Computed values

| Crystal | Symmetry | Functional | Result |
|---|---|---|---|
| La2ZnTi2O8 | P-4m2 | DFT-r2SCAN | energy separation between the two highest valence bands 0.00 eV |
| CsScBr4 | C2/c | r2SCAN+rVV10 | minimum scandium–bromine bond distance d_min 2.54 Å; minimum cesium–bromine bond distance d_min 3.48 Å |
| RhSb2 | Pnnm | DFT-r2SCAN | Drude plasma frequency 3.35 eV; root-mean-square Fermi velocity 6.49 ×10⁵ m/s; product of resistivity and mean free path 28.9 ×10⁻¹⁶ Ω m²; plasma frequency along the direction where it is lowest 2.40 eV; maximum plasma energy ħω_p 4.67 eV; resistivity scaling figure of merit ρλ for the best axis 14.7 ×10⁻¹⁶ Ω m² |
| Rb4InGe3Br12 | Im-3m | r2SCAN+rVV10 | reflectance (λ = 450 nm) 30 %; reflectance (λ = 550 nm) 32 %; reflectance (λ = 633 nm) 24 %; reflectance (λ = 650 nm) 22 % |
| Zn7Ga5 | C2/m | DFT-r2SCAN | real part of the relative permittivity at 633 nm -40; imaginary permittivity ε″ at 633 nm 33 |
| Mg3Pd2Ga4 | C2/m | DFT-r2SCAN | L* 84; CIELAB a* (+ red, − green) 0.00; b* value -2; CIE 1976 a,b chroma 2 |
| Mg2IrH7 | R-3m | DFT-r2SCAN | stiffness matrix element C11 118 GPa; stiffness matrix element C12 33.2 GPa; stiffness matrix element C13 27.1 GPa; stiffness matrix element C33 53.0 GPa; stiffness matrix element C44 15.0 GPa; stiffness matrix element C14 -3.3 GPa |
| Sc2MnZnC | P4/mmm | DFT-r2SCAN | shear modulus 83.4 GPa; Young modulus 198 GPa; Poisson coefficient 0.19; mass density 4.64 g/cm³; inverse volume compressibility 106 GPa; universal anisotropic index 0.24 |
| PbZrO3 (lead(II) zirconate) | R-3 | r2SCAN+rVV10 | K/μ 1.81; longitudinal speed of sound 3.56 km/s; transverse elastic wave velocity vt 2.01 km/s; average sound speed v_avg 2.23 km/s; Debye temp. 262 K; minimum lattice thermal conductivity 0.65 W m⁻¹ K⁻¹ |
| YMgSb | I4/mmm | r2SCAN+rVV10 | electric field gradient Vzz at Y 0.16 ×10²¹ V/m²; η of the EFG at Y 0.00; electric field gradient Vzz at Mg -0.88 ×10²¹ V/m²; η of the EFG at Mg 0.47; Mg quadrupolar coupling magnitude 4.23 MHz; highest pure quadrupole resonance frequency of magnesium 1.22 MHz |
| Ag5AsS5 | C2/m | DFT-r2SCAN | ⟨ε2^inter⟩ (800–2500 nm) 14 |
| KBi2CuS4 | Cmc2_1 | DFT-HSE06 | calculated VBM–CBM gap 1.50 eV |